[rev-vdW-DF2] atomic N adsorbed on Mo(321): shortest N–Mo bond length between adsorbate and surface = 1.97 angstrom
[rev-vdW-DF2] N2H4 adsorbed on Mo/N-terminated β-Mo2N(001): shortest N–Mo bond length between adsorbate and surface = 2.28 angstrom, maximum N–H bond distance in the adsorbate = 1.04 angstrom, N-N bond length of the adsorbed species = 1.47 angstrom
[rev-vdW-DF2] surface-bound (CH3)3CNH2 on silicon-terminated Mo5Si3(110): shortest N–Mo bond length between adsorbate and surface = 2.36 angstrom, longest C-C bond length in the adsorbate = 1.54 angstrom, intra-adsorbate C–N bond length = 1.52 angstrom